DFT results

| Crystal | Symmetry | System | Method | Remark | Result |
|---|---|---|---|---|---|
| restructured a-Si₃N₄ with NH₂ and NH | - | one impact of a neutral 5 eV H atom, incident along the normal, on a line that passes 1.12 Å from N 4.2 Å below the top and 0.41 Å from Si 5.2 Å below the top, slab at 0 K, at the moment of the greatest force on the projectile | r2SCAN+rVV10 on r2SCAN geometries | not checked against measurements; one trajectory, not a mean; a learned potential made the glass | potential energy (relative to the slab at rest and the projectile far away) 3.68 eV |
| α-cristobalite SiO2(101) with 4.9 single silanols per nm² | - | surface O atom (bonded to 2 Si, and to La of the adsorbate; 1.7 Å below the adsorbate-free surface's top heavy atom) beside the adsorbed product of the step La-O-H* + Hf(NMe2)4 → La-O-Hf(NMe2)3* + HNMe2 (earlier: LaCp3 binds at O-H and loses Cp as CpH, then H2O replaces the grafted group's Cp with OH, releasing CpH (twice)), coverage 0.61 per nm² | r2SCAN ΔSCF on r2SCAN+rVV10 geometries | its lab check passed, but had no case like this; the product may have lower forms | core-level O 1s binding energy (from the vacuum level of the adsorbate-free surface, calibrated to one measured line) 538.15 eV; core-level O 1s binding-energy shift (relative to the substrate's own line) 0.18 eV; initial-state part of the O 1s shift (relative to the substrate's own line) 0.40 eV; final-state (screening) part of the O 1s shift (relative to the substrate's own line) -0.22 eV |
| reactant adduct in the vapor-phase protolysis step AlCl₃ + HCOOH → Al(HCOO)Cl₂ + HCl | - | S = 0 | PW6B95-D3(BJ)//ωB97X-D3(BJ) | not checked against measurements | enthalpy at 298 K relative to the separated reactants -132.1 kJ/mol |
| F-substituted ZnO (P63mc, O-site dopant fraction 2.08%, dopant density 8.8×10²⁰ cm⁻³) | - | neutral dopants in a periodic supercell, undoped r2SCAN lattice parameters, without SOC | HSE06 on r2SCAN geometries | not checked against measurements | band velocity relative to the undoped band's (corrected for the array's band folding, at the Fermi surface) 1.01; spectral weight kept by the unfolded band (at the Fermi surface) 99 %; share of the band on F (at the Fermi surface) 0.7 %; share of the band on the replaced atom before doping (at the Fermi surface) 1.1 % |
| HfO2 | Pca21 | vacancy of O, on the O site with 4 Hf neighbours at a mean 2.18 Å, net spin 1 μB at charge +1 and 0 μB at charge 0, in a metastable form at charge +1 | hybrid DFT (HSE06) | such barriers missed their lab check, and real ones can be far lower | classical capture barrier from the configuration-coordinate curves (electron capture at charge +1) 0.43 eV; Marcus capture barrier (electron capture at charge +1) 0.35 eV; classical capture barrier from the configuration-coordinate curves (hole capture at charge 0) 2.11 eV; Marcus capture barrier (hole capture at charge 0) 1.93 eV |
| NiAl(210) surface | Pm3̄m | unreconstructed vicinal with (110) terraces, next-to-lowest-energy edge termination in PBEsol with chemical potentials halfway between their limits, least coordinated site 8-coordinate Ni, 0.5 Al missing per repeat compared with bulk and terraces | LDA on rescaled PBEsol geometries | not checked against measurements | surface energy (chemical potentials midway between the pure elements' limits) 2.68 J/m² |
| transition structure for formation of W(CH₃)Cl₅ and Al(CH₃)₂Cl via gas-phase ligand exchange of WCl₆ with Al(CH₃)₃ | - | S = 0 pathway | ωB97X-D3(BJ) | - | Al-Cl distance (forming bond) 2.31 Å; Al-Cl Mayer bond order (forming bond) 0.50 |
| ZnO | - | substitutional Si impurity at the Zn site (SiZn), chemical potentials referenced to the elemental phases | r2SCAN with HSE06 band edges | not checked against measurements | formation energy with Fermi level in mid gap -4.35 eV; most stable charge with Fermi level in mid gap 2 e |
| cation-deficient rocksalt Al₀.₆₇Sc₀.₃₃N with 18.8% Hf and 6.25% compensating vacancies on the cation sublattice | - | fully relaxed Al₂₀Sc₁₆Hf₉N₄₈ supercell, one special quasi-random structure | DFT (r2SCAN) | not checked against measurements | lattice constant a 4.343 Å |
| calcium- and silicon-codoped wurtzite AlN, with 8.33% and 8.33% of cation sites occupied, respectively | - | film orientation (0001), +1% biaxial strain, single quasi-random Al₄₀Ca₄Si₄N₄₈ supercell, lowest unconstrained path located for switching 48 formula units | DFT (LDA) | not checked against measurements | switching barrier 76.3 meV per formula unit |
| amorphous In-Ga-Zn-O (In:Ga:Zn = 4:2:3) | - | Ga atom (bonded to 5 O at 1.84 to 2.10 Å), undefected host, quenched structure no. 2 | DFT (r2SCAN) | such values missed their lab check; a learned potential made the glass | quadrupole coupling C_Q of ⁷¹Ga 13.4 MHz; field-gradient asymmetry η 0.38 |
| an O vacancy near the interface of amorphous Al2O3 on amorphous InGaZnO4 | - | 0.6 Å into the amorphous Al2O3 from interface 1 | HISS | one site in one model; one charge is only metastable; a lower structure may be missing; the same calculation in HSE06 missed its lab check | transition level above valence band of amorphous InGaZnO4 (+2/0) 5.06 eV |